We ran r²SCAN on Hf3CO4 (Pnma, orthorhombic) and found that its shear modulus μ is 113 GPa and its elastic modulus (E) is 290 GPa.